Simulation summary

(010)-oriented SnSiO4 surface (space group #14), film 4.6 angstroms in thickness
functional: PBEsol
E_vac − E_VBM: 8.11 eV

HfSSe (space group #156), nanosheet, 1 monolayer
functional: PBE+D3(BJ)
E_vac − E_VBM: 5.73 eV

(010)-oriented SnSi2N4 surface (space group #11), film 6.1 angstroms in thickness
functional: HSE06@PBE
E_vac − E_VBM: 6.70 eV

Li3Cl2I (space group I4/mmm), (110) surface, 8.2 Å film
functional: PBE0@PBE
E_vac − E_VBM: 7.59 eV

GaAl5Se3S3, nanosheet
functional: PBEsol
remark: doubtful
E_vac − E_VBM: 5.40 eV

scandium aluminum nitride Sc2AlN3 (space group #71), (001) slab, film 18.5 angstroms in thickness
functional: PBEsol
E_vac − E_VBM: 3.41 eV

GeSiAs2O (space group Cc), (010) surface, 12.7 Å film
functional: HSE06@PBE
E_vac − E_VBM: 5.53 eV

Bi2Sb2SeTe5, nanosheet
functional: PBE0@PBE
E_vac − E_VBM: 5.68 eV